compound  symmetry  method  remark  Pugh ratio (K/G)  longitudinal elastic wave velocity (vl) [km/s]  sound velocity vT (shear mode) [km/s]  Debye-averaged speed of sound [km/s]  Debye temperature θD [K]  minimum lattice contribution to the thermal conductivity [W/(m K)]
Al4V2Zr  I4/mmm  r²SCAN  metallic, and in good metals electrons carry most of the heat  1.23  7.54  4.71  5.19  613  1.5
BaYAgTe3  Cmcm  r2SCAN+rVV10  -  1.96  3.32  1.83  2.04  191  0.38